Computed values

Tl2Co3CrSe4 [P-4m2, no. 115]; DFT-LDA (remark: doubtful); D(E) averaged from about 0.2 eV below to about 0.2 eV above EF 0.566 states/eV per atom; degree of spin polarisation around EF 30.48 %; maximum site-projected spin moment 2.301 μ_B
rocksalt hafnium carbide [Fm-3m, no. 225], -1% biaxial strain in the (001) plane; PW91; D(E) averaged from about 0.2 eV below to about 0.2 eV above EF 0.141 states/eV per atom; E_strained − E_unstrained 4.643 meV/atom; mean in-plane normal stress in the tension-positive convention -6.027 GPa
Ni3PtCo3W [P-4m2, no. 115], +2% uniaxial strain along [110]; r2SCAN meta-GGA; D(E) averaged from about 0.2 eV below to about 0.2 eV above EF 0.734 states/eV per atom; degree of spin polarisation around EF -21.87 %; maximum site-projected spin moment 1.723 μ_B; E_strained − E_unstrained 3.007 meV/atom; axial stress under uniaxial loading (tensile positive) 4.182 GPa
neodymium cuprate [I4/mmm, no. 139]; DFT (PBE) (remark: doubtful); D(E) averaged from about 0.2 eV below to about 0.2 eV above EF 0.298 states/eV per atom; degree of spin polarisation around EF 49.22 %
AlAuNd [P63/mmc, no. 194]; DFT (PBEsol); D(E) averaged from about 0.2 eV below to about 0.2 eV above EF 2.345 states/eV per atom; degree of spin polarisation around EF 73.96 %; maximum site-projected spin moment 3.067 μ_B
CoFe6Mo [P-6m2, no. 187]; DFT (PBEsol); D(E) averaged from about 0.2 eV below to about 0.2 eV above EF 1.175 states/eV per atom
CdI2-type platinum diselenide; r2SCAN+rVV10 (remark: doubtful: it relaxed to a cell whose proportions differ from the given one's by over 8%); D(E) averaged from about 0.2 eV below to about 0.2 eV above EF 0.109 states/eV per atom
Mn2NF [R-3m, no. 166]; revPBE (remark: not the ground state); D(E) averaged from about 0.2 eV below to about 0.2 eV above EF 0.726 states/eV per atom; Fermi-surface average of vF 2.097 10⁵ m/s; degree of spin polarisation around EF -5.02 %; maximum site-projected spin moment 1.820 μ_B
TiVO4 [I-4m2], -1% biaxial strain in the (110) plane; DFT (PBEsol); D(E) averaged from about 0.2 eV below to about 0.2 eV above EF 0.506 states/eV per atom; degree of spin polarisation around EF 87.73 %; maximum site-projected spin moment 0.702 μ_B; E_strained − E_unstrained 1.404 meV/atom; mean in-plane normal stress in the tension-positive convention -2.096 GPa
AgAuSn6Bi2 [P2]; DFT (PBEsol); D(E) averaged from about 0.2 eV below to about 0.2 eV above EF 0.406 states/eV per atom
Sn2STe [P4/nmm, no. 129], at 3 GPa; DFT (PBEsol) (remark: doubtful); D(E) averaged from about 0.2 eV below to about 0.2 eV above EF 0.100 states/eV per atom
WZrC2 [Pmm2, no. 25], -1% uniaxial strain along [001]; WC; D(E) averaged from about 0.2 eV below to about 0.2 eV above EF 0.751 states/eV per atom; Fermi-surface average of vF 2.955 10⁵ m/s